First-principles data

DFT (PBEsol) predicts that ilmenite-type sodium niobium oxide ((0001) plane strained biaxially by -2%) has a total (electronic + ionic) dielectric constant of 14. In experiments on unstrained NaNbO3 (perovskite, Pbcm), the static permittivity is 350.

DFT (PBEsol) gives trigonal KInO2 (potassium indium oxide) (P-3m1) a shear modulus (VRH average) of 44.45 GPa, a modulus of elasticity (Hill average) of 115.0 GPa, an elastic tensor component C11 of 189.6 GPa, an elastic tensor component C12 of 69.95 GPa and an elastic tensor component C13 of 27.95 GPa.